DFT results

Zr6InSi (space group Pm-3)
functional: HSE06 hybrid DFT
density of states within about 0.2 eV of the Fermi level: 1.090 states/eV per atom